Nb5W3 (P4/mmm) by HSE12 -> electronic density of states near the Fermi level (within about 0.2 eV) 0.762 states/eV per atom
NbIr3 (Pm-3m), +0.75% biaxial strain in the (001) plane by SCAN -> electronic density of states near the Fermi level (within about 0.2 eV) 0.336 states/eV per atom, average v$_{F}$ 6.529 10⁵ m/s, E(ε) − E(0) 3.466 meV/atom, average of the two in-plane principal stresses (tension taken as positive) 4.856 GPa
LaPd$_{4}$Zn (Cmmm) by DFT-HSE06 -> electronic density of states near the Fermi level (within about 0.2 eV) 0.283 states/eV per atom, Voigt–Reuss–Hill shear modulus 41.54 GPa, VRH-averaged elastic modulus E 111.8 GPa, Poisson's ratio (Voigt–Reuss–Hill average) 0.346, longitudinal acoustic velocity (polycrystalline average) 4.296 km/s, speed of sound (shear waves, polycrystal) 2.084 km/s
CaPtP (P63/mmc) by DFT-PBEsol -> electronic density of states near the Fermi level (within about 0.2 eV) 0.486 states/eV per atom, Voigt–Reuss–Hill shear modulus 38.82 GPa, VRH-averaged elastic modulus E 103.2 GPa, elastic tensor component C$_{11}$ 212.6 GPa, elastic tensor component C$_{12}$ 141.5 GPa, elastic tensor component C$_{13}$ 48.98 GPa
dibarium nitride (Ba$_{2}$N) (P4/nmm) by DFT-r2SCAN (remark: doubtful) -> electronic density of states near the Fermi level (within about 0.2 eV) 0.521 states/eV per atom
La$_{2}$AuGe (Fm$\bar{3}$m) by DFT-r2SCAN -> electronic density of states near the Fermi level (within about 0.2 eV) 1.200 states/eV per atom, average v$_{F}$ 2.449 10⁵ m/s, orientationally averaged unscreened plasma frequency 3.047 eV, directionally averaged resistivity–mean free path product 13.78 10⁻¹⁶ Ω m²
Mn$_{5}$Pt (Cmmm) by TM -> electronic density of states near the Fermi level (within about 0.2 eV) 1.243 states/eV per atom, degree of spin polarisation around E$_{F}$ 12.91 %, maximum spin magnetic moment on a single atom 1.596 μB
WMo (Cmmm), on the lattice of TaMo by LAK -> electronic density of states near the Fermi level (within about 0.2 eV) 0.459 states/eV per atom, average v$_{F}$ 7.486 10⁵ m/s
cobalt monoboride (CoB) (Pnma), under biaxial strain of -1.5% in the (010) plane by HSEsol -> electronic density of states near the Fermi level (within about 0.2 eV) 0.035 states/eV per atom, E(ε) − E(0) 6.388 meV/atom, average of the two in-plane principal stresses (tension taken as positive) -9.566 GPa
Ti$_{2}$TaCu$_{3}$ (Pmmm), at the lattice parameters of Ti$_{2}$TaAl$_{3}$ by DFT-r2SCAN -> electronic density of states near the Fermi level (within about 0.2 eV) 1.188 states/eV per atom, directionally averaged resistivity–mean free path product 6.878 10⁻¹⁶ Ω m²
Ca$_{3}$CuAl$_{3}$Sn$_{2}$ (P$\bar{6}$2m) by DFT-PBEsol -> electronic density of states near the Fermi level (within about 0.2 eV) 0.303 states/eV per atom, Voigt–Reuss–Hill shear modulus 40.81 GPa, VRH-averaged elastic modulus E 98.83 GPa, elastic tensor component C$_{11}$ 100.0 GPa, elastic tensor component C$_{12}$ 37.47 GPa, elastic tensor component C$_{13}$ 31.54 GPa
Cu$_{2}$Co$_{2}$PtNi (P4/mmm), under biaxial strain of -1% in the (001) plane by r2SCAN+SOC -> electronic density of states near the Fermi level (within about 0.2 eV) 0.705 states/eV per atom, maximum spin magnetic moment on a single atom 2.001 μB, magnitude of the largest atomic orbital magnetic moment 0.080 μB
In$_{3}$BP$_{3}$Sb (P3m1) by DFT-HSE06 -> electronic density of states near the Fermi level (within about 0.2 eV) 0.081 states/eV per atom
Ca2RuIrGaSi (Pmm2), +6.75% shear strain between [010] and [100] by rev-vdW-DF2 (remark: doubtful: the cell isn't fully relaxed) -> electronic density of states near the Fermi level (within about 0.2 eV) 0.344 states/eV per atom, E(ε) − E(0) 20.89 meV/atom, shear stress component 4.769 GPa
α-TiCr$_{2}$, under biaxial strain of +1.5% in the (001) plane by revTPSS -> electronic density of states near the Fermi level (within about 0.2 eV) 0.545 states/eV per atom, E(ε) − E(0) 4.618 meV/atom, average of the two in-plane principal stresses (tension taken as positive) 4.211 GPa
W$_{4}$VRu (P4/mmm) by DFT-r2SCAN -> electronic density of states near the Fermi level (within about 0.2 eV) 0.853 states/eV per atom, orientationally averaged unscreened plasma frequency 3.997 eV, free-carrier plasma energy in the ab plane 4.293 eV, bare c-axis plasma frequency ω$_{p}$,c 3.326 eV, directionally averaged resistivity–mean free path product 11.52 10⁻¹⁶ Ω m², ρ$_{0λ}$ within the basal plane 10.05 10⁻¹⁶ Ω m²
InGa$_{3}$AsSb$_{3}$ (Cm), pressure: 6 GPa by r2SCAN+SOC -> electronic density of states near the Fermi level (within about 0.2 eV) 0.335 states/eV per atom
NbNiSi (Imma) by DFT-HSE06 -> electronic density of states near the Fermi level (within about 0.2 eV) 0.412 states/eV per atom, Voigt–Reuss–Hill shear modulus 142.7 GPa, VRH-averaged elastic modulus E 355.4 GPa, Poisson's ratio (Voigt–Reuss–Hill average) 0.246, longitudinal acoustic velocity (polycrystalline average) 7.411 km/s, speed of sound (shear waves, polycrystal) 4.303 km/s
In2BiSe (R-3m) by DFT-HSE06 -> electronic density of states near the Fermi level (within about 0.2 eV) 0.331 states/eV per atom, average v$_{F}$ 10.61 10⁵ m/s, Voigt–Reuss–Hill shear modulus 14.13 GPa, VRH-averaged elastic modulus E 38.82 GPa, elastic tensor component C$_{11}$ 69.00 GPa, elastic tensor component C$_{12}$ 40.99 GPa
dihafnium silicide (Hf$_{2}$Si) (I4/mcm), under biaxial strain of +2.4% in the (001) plane by DFT-r2SCAN (remark: doubtful) -> electronic density of states near the Fermi level (within about 0.2 eV) 0.301 states/eV per atom
Ru$_{5}$Ni (P4/mmm), at the lattice parameters of Fe$_{5}$Ni by DFT-PBEsol -> electronic density of states near the Fermi level (within about 0.2 eV) 0.899 states/eV per atom
rock-salt cadmium oxide, under biaxial strain of +0.8% in the (001) plane by TM -> electronic density of states near the Fermi level (within about 0.2 eV) 0.222 states/eV per atom, average v$_{F}$ 2.138 10⁵ m/s, E(ε) − E(0) 1.118 meV/atom, average of the two in-plane principal stresses (tension taken as positive) 1.822 GPa
Ti$_{6}$SnTe$_{2}$ (P$\bar{6}$2m) by DFT-r2SCAN -> electronic density of states near the Fermi level (within about 0.2 eV) 0.891 states/eV per atom, degree of spin polarisation around E$_{F}$ 47.57 %, maximum spin magnetic moment on a single atom 0.476 μB
TiNiAl$_{2}$ (P4/mmm) by rSCAN -> electronic density of states near the Fermi level (within about 0.2 eV) 0.566 states/eV per atom, average v$_{F}$ 4.142 10⁵ m/s
VN$_{2}$S$_{6}$ (R3) by vdW-DF-cx -> electronic density of states near the Fermi level (within about 0.2 eV) 0.408 states/eV per atom
CaCuRuGe$_{2}$ (I$\bar{4}$m2) by PBEsol+SOC -> electronic density of states near the Fermi level (within about 0.2 eV) 0.580 states/eV per atom
ordered W$_{0.5}$Mo$_{0.5}$Ru (Pmmm), at the lattice parameters of WMoPt$_{2}$ by WC -> electronic density of states near the Fermi level (within about 0.2 eV) 1.253 states/eV per atom, average v$_{F}$ 4.228 10⁵ m/s
Ti$_{3}$WRu$_{2}$ (P4/mmm) by DFT (LDA) -> electronic density of states near the Fermi level (within about 0.2 eV) 0.596 states/eV per atom
BaNiCu$_{2}$ (R3m) by DFT-HSE06 -> electronic density of states near the Fermi level (within about 0.2 eV) 0.401 states/eV per atom, average v$_{F}$ 6.345 10⁵ m/s, Voigt–Reuss–Hill shear modulus 20.66 GPa, VRH-averaged elastic modulus E 54.90 GPa, elastic tensor component C$_{11}$ 116.2 GPa, elastic tensor component C$_{12}$ 46.29 GPa
LiMoOsAl (F$\bar{4}$3m), under biaxial strain of +1.2% in the (001) plane by DFT (LDA) -> electronic density of states near the Fermi level (within about 0.2 eV) 0.131 states/eV per atom, E(ε) − E(0) 3.255 meV/atom, average of the two in-plane principal stresses (tension taken as positive) 3.258 GPa
Ru$_{3}$Ni$_{3}$Ge$_{2}$Si (P$\bar{6}$2m) by DFT-r2SCAN -> electronic density of states near the Fermi level (within about 0.2 eV) 0.880 states/eV per atom
CuAuSn (R-3m) by DFT-HSE06 -> electronic density of states near the Fermi level (within about 0.2 eV) 0.280 states/eV per atom